Crystal & Symmetry & Case & Theory & Remark & Surface energy [J/m^2] \\
\hline
AsGaSc$_{2}$ & Cmcm & (111)-oriented surface & r2SCAN+rVV10 & - & 1.16 \\
O$_{6}$SnTi$_{2}$ & P$\bar{3}$1m & (10$\bar{1}$2)-oriented surface & r2SCAN & - & 1.02 \\
Cu2HgSnTe3Se & Cm & (001) surface & r2SCAN & - & 0.28 \\
CuGe$_{7}$Sc$_{16}$Se$_{32}$ & P$\bar{4}$3m & (100)-oriented surface & r2SCAN & - & 0.34 \\
Ca$_{7}$Ge$_{3}$N$_{2}$ & Cmmm & (010)-oriented surface & r2SCAN & - & 0.79 \\
Al$_{2}$MoZn & I4/mmm & (213)-oriented surface & r2SCAN & - & 2.13 \\
Cu$_{18}$NaP$_{18}$Sr$_{17}$ & P$\bar{3}$m1 & (11$\bar{2}$1)-oriented surface & r2SCAN & - & 1.00 \\
Bi$_{4}$Fe$_{3}$MnO$_{12}$ & P1 & (011)-oriented surface & r2SCAN & may be polar & 0.66 \\
Pd4Au & I4/m & (110) surface & r2SCAN & - & 1.73 \\
AgHg$_{8}$O$_{16}$Zn$_{7}$ & P$\bar{1}$ & (111)-oriented surface & r2SCAN & - & 0.39 \\
Ga$_{2}$NiO$_{4}$ & Imma & (121)-oriented surface & r2SCAN+U & - & 1.68 \\
NbW & Cmmm & (001) surface & r2SCAN & - & 2.91 \\
Ba$_{2}$IrO$_{4}$ & I4/mmm & (001)-oriented surface & r2SCAN & - & 0.42 \\
Ca3AuN & Pm-3m & (211) surface & r2SCAN+rVV10 & - & 0.97 \\
Ni$_{4}$SiY & Cmmm & (130)-oriented surface, ISPIN = 1 & r2SCAN & - & 2.09 \\
perovskite O$_{3}$SnSr & Pnma & (101)-oriented surface & r2SCAN & - & 1.33 \\
BaO$_{6}$PbSi$_{2}$ & Cmcm & (110)-oriented surface & r2SCAN & - & 0.86 \\
BLaNi$_{3}$ & Imma & (010)-oriented surface, ISPIN = 1 & r2SCAN & - & 1.73 \\
CoMn$_{3}$Si$_{4}$ & R3 & (01$\bar{1}$2)-oriented surface & r2SCAN & - & 1.78 \\
AuNb$_{6}$Sb & Pm$\bar{3}$ & (111)-oriented surface & r2SCAN & - & 1.97 \\
CeZn2Al2 & I4/mmm & (110) surface & r2SCAN & - & 1.44 \\
YNiIn2 & Cmcm & (130) surface, no spin & r2SCAN & - & 1.10 \\
Si$_{2}$Ta$_{3}$Ti & Fmm2 & (100)-oriented surface & r2SCAN & - & 2.72 \\
AlFO & Pnma & (210)-oriented surface & r2SCAN & - & 1.19 \\
Ni$_{7}$Ta & P$\bar{6}$m2 & (20$\bar{2}$1)-oriented surface & r2SCAN & - & 2.45 \\
AsNi$_{7}$Si$_{16}$ & Fm$\bar{3}$m & (211)-oriented surface, ISPIN = 1 & r2SCAN & - & 0.98 \\
Cu$_{4}$Ga$_{2}$Zn$_{3}$ & R$\bar{3}$m & (10$\bar{1}$4)-oriented surface & r2SCAN & - & 1.26 \\
Pd$_{3}$S$_{8}$ & R$\bar{3}$ & (3$\bar{1}$$\bar{2}$1)-oriented surface & r2SCAN & - & 0.44 \\
Rh$_{6}$Ti$_{5}$V & P4/mmm & (100)-oriented surface & r2SCAN & - & 2.10 \\
BiSc$_{3}$Te$_{2}$ & Cmcm & (011)-oriented surface & PBEsol & - & 0.84 \\
spinel Lu$_{2}$MgSe$_{4}$ & - & (311)-oriented surface & r2SCAN+rVV10 & - & 0.85 \\
Ag$_{4}$InLi$_{4}$ & I4/mmm & (411)-oriented surface & r2SCAN & - & 0.80 \\